Computed values

| Crystal | Symmetry | Method | Result |
|---|---|---|---|
| In2AgAsS2 | I-4m2, no. 119 | SevenNet-0 (machine-learned potential) | shear modulus (Hill average) 12.51 GPa; Young's modulus (Hill average) 34.41 GPa; elastic constant C11 71.06 GPa; elastic constant C12 27.87 GPa; elastic constant C13 38.16 GPa; elastic constant C33 62.88 GPa |
| In2SbGaAlAs5 | Cm, no. 8 | HSE | volume 27 Å³ per atom |